Simulation summary

According to GGA-PBEsol, MoW2O9 in Cmmm, orthorhombic has a mean nearest-neighbour (NN) distance of molybdenum for a coordination number of 6 of 1.897 Å.
At the GGA-PBE level, W3AlMo2N6 in Cm shows a mean nearest-neighbour (NN) distance of molybdenum for a coordination number of 6 of 2.220 Å and a mean nearest-neighbour (NN) distance of aluminum for a coordination number of 6 of 2.069 Å.